{"compound": "the reaction Ru(cymene)(tmm)* + O* → Ru(cyclo[C(C(CH3)2)CHCHC(CH3)CHCH])(tmm)* + OH* on Ru(0001) precovered with 7.5 O per nm²", "system": "1.59 nm² cell, cymene: p-cymene, tmm: trimethylenemethane", "method": "harmonic transition-state theory on r2SCAN+rVV10//rev-vdW-DF2", "remark": "the same calculation in rev-vdW-DF2 missed its lab check on clean surfaces' barriers; may be too fast, as any rise to the separated fragments isn't counted", "log10 of the site-normalized forward rate constant in s⁻¹ at unit coverages, 200 °C": -1.1, "log10 of the site-normalized forward rate constant in s⁻¹ at unit coverages, 300 °C": 1.5, "log10 of the site-normalized forward rate constant in s⁻¹ at unit coverages, 400 °C": 3.3}
{"compound": "the reaction IrCl(CO)3* → IrCl(CO)2* + CO* on Ir(111) precovered with 11.6 Al per nm²", "system": "1.03 nm² cell", "method": "harmonic transition-state theory on RPBE//rev-vdW-DF2", "remark": "the surface itself rearranges; an adsorbed state may be short-lived; it may split as it lands; the search may have missed a lower arrangement of the layer; the path may rise further; only an estimate, as no saddle converged; may be too fast, as any rise to the separated fragments isn't counted; further bonds break past the saddle", "base-10 logarithm of the forward reaction rate constant in s⁻¹ at 200 °C": -4.5, "base-10 logarithm of the forward reaction rate constant in s⁻¹ at 300 °C": -1.6, "base-10 logarithm of the forward reaction rate constant in s⁻¹ at 400 °C": 0.5}
{"compound": "the reaction cod* → cyclo[CCH2CH2CHCHCH2CH2CH]* + H* on Rh(100)", "system": "cod: 1,5-cyclooctadiene", "method": "harmonic transition-state theory on RPBE//rev-vdW-DF2", "base-10 logarithm of the forward reaction rate constant in s⁻¹ at 200 °C": 8.2, "base-10 logarithm of the forward reaction rate constant in s⁻¹ at 300 °C": 9.0, "base-10 logarithm of the forward reaction rate constant in s⁻¹ at 400 °C": 9.5, "300 °C reverse rate constant per site at unit coverages, log10(k/s⁻¹)": 6.3, "log10 of the reaction probability per incident gas molecule at 300 °C": -6.2}
{"compound": "reaction CoCp(CO)2* → CoCp(CO)* + CO* on Co/Si-terminated CoSi(100) precovered with 5.1 I per nm²", "system": "supercell area of 1.56 nm²", "method": "harmonic transition-state theory on RPBE//rev-vdW-DF2", "remark": "may be too fast, as any rise to the separated fragments isn't counted; the reactant is unbound in this method, so this means little", "base-10 logarithm of the forward reaction rate constant in s⁻¹ at 200 °C": 7.0, "base-10 logarithm of the forward reaction rate constant in s⁻¹ at 300 °C": 8.0, "base-10 logarithm of the forward reaction rate constant in s⁻¹ at 400 °C": 8.7}
{"compound": "elementary step SiH2Cl2* → SiH2Cl* + Cl* on TaSi2(10-12) (Si termination) with N(CH3)2 pre-adsorbed at 3.9 per nm²", "system": "supercell area of 1.53 nm²", "method": "harmonic transition-state theory on rev-vdW-DF2", "remark": "this method missed its lab check on clean surfaces' barriers; an adsorbed state may be short-lived; it may split as it lands; the layer rearranges into a higher form than its reference, and a lower one may exist; further bonds break past the saddle", "base-10 logarithm of the forward reaction rate constant in s⁻¹ at 200 °C": 3.6, "base-10 logarithm of the forward reaction rate constant in s⁻¹ at 300 °C": 4.9, "base-10 logarithm of the forward reaction rate constant in s⁻¹ at 400 °C": 5.8}
{"compound": "reaction Hf(NH2)CpCl3* → HfCpCl3* + NH2* on Hf/N-terminated HfN(100)", "method": "harmonic transition-state theory on rev-vdW-DF2", "remark": "this method missed its lab check on barriers", "base-10 logarithm of the forward reaction rate constant in s⁻¹ at 200 °C": 1.6, "base-10 logarithm of the forward reaction rate constant in s⁻¹ at 300 °C": 3.5, "base-10 logarithm of the forward reaction rate constant in s⁻¹ at 400 °C": 4.8, "300 °C reverse rate constant per site at unit coverages, log10(k/s⁻¹)": 4.9}
{"compound": "SiH4* → SiH3* + H* elementary reaction on Si-terminated IrSi ((011) facet, axes b < a < c) with an Cl precoverage of 8.9 per nm²", "system": "supercell area of 1.57 nm²", "method": "harmonic transition-state theory on rev-vdW-DF2", "remark": "this method missed its lab check on clean surfaces' barriers", "base-10 logarithm of the forward reaction rate constant in s⁻¹ at 200 °C": 6.0, "base-10 logarithm of the forward reaction rate constant in s⁻¹ at 300 °C": 6.7, "base-10 logarithm of the forward reaction rate constant in s⁻¹ at 400 °C": 7.1, "300 °C reverse rate constant per site at unit coverages, log10(k/s⁻¹)": -4.0}
{"compound": "the reaction CHCHCCHC* → CHCHCCH* + C* on Al-terminated NiAl(100)", "method": "harmonic transition-state theory on RPBE//rev-vdW-DF2", "base-10 logarithm of the forward reaction rate constant in s⁻¹ at 200 °C": -0.2, "base-10 logarithm of the forward reaction rate constant in s⁻¹ at 300 °C": 2.1, "base-10 logarithm of the forward reaction rate constant in s⁻¹ at 400 °C": 3.7, "300 °C reverse rate constant per site at unit coverages, log10(k/s⁻¹)": -2.3}
{"compound": "CH3CHCH2* → CH3CHCH* + H* on the Al-terminated Ni2Al3(10-11) surface", "method": "harmonic transition-state theory on RPBE//rev-vdW-DF2", "base-10 logarithm of the forward reaction rate constant in s⁻¹ at 200 °C": 0.9, "base-10 logarithm of the forward reaction rate constant in s⁻¹ at 300 °C": 3.1, "base-10 logarithm of the forward reaction rate constant in s⁻¹ at 400 °C": 4.7, "300 °C reverse rate constant per site at unit coverages, log10(k/s⁻¹)": 7.0, "log10 of the reaction probability per incident gas molecule at 300 °C": -6.4}
{"compound": "bond scission in CH2OH* yielding CHOH* + H* on Si-terminated HfSi(210) (axes chosen so that b < c < a)", "method": "harmonic transition-state theory on optB88-vdW//rev-vdW-DF2", "remark": "the same calculation in rev-vdW-DF2 missed its lab check on barriers", "base-10 logarithm of the forward reaction rate constant in s⁻¹ at 200 °C": 5.4, "base-10 logarithm of the forward reaction rate constant in s⁻¹ at 300 °C": 6.7, "base-10 logarithm of the forward reaction rate constant in s⁻¹ at 400 °C": 7.6, "300 °C reverse rate constant per site at unit coverages, log10(k/s⁻¹)": 5.7}
{"compound": "reaction Al(CH3)3* → Al(CH3)2* + CH3* on Al/Rh-terminated RhAl(110) precovered with 3.0 CH2CHCH2 per nm²", "system": "supercell area of 1.01 nm²", "method": "harmonic transition-state theory on RPBE//rev-vdW-DF2", "remark": "the barrier may be too high, as the path starts above the reactants' lowest state; the saddle has no imaginary mode on a rigid slab; the layer rearranges into a higher form than its reference, and a lower one may exist; the reactant is unbound in this method, so this means little", "base-10 logarithm of the forward reaction rate constant in s⁻¹ at 200 °C": 5.0, "base-10 logarithm of the forward reaction rate constant in s⁻¹ at 300 °C": 6.5, "base-10 logarithm of the forward reaction rate constant in s⁻¹ at 400 °C": 7.5}
{"compound": "SiClF* → SiF* + Cl* on Co/Si-terminated CoSi2(110)", "method": "harmonic transition-state theory on optB88-vdW//rev-vdW-DF2", "remark": "the same calculation in rev-vdW-DF2 missed its lab check on barriers", "base-10 logarithm of the forward reaction rate constant in s⁻¹ at 200 °C": 7.7, "base-10 logarithm of the forward reaction rate constant in s⁻¹ at 300 °C": 8.6, "base-10 logarithm of the forward reaction rate constant in s⁻¹ at 400 °C": 9.2, "300 °C reverse rate constant per site at unit coverages, log10(k/s⁻¹)": 6.7}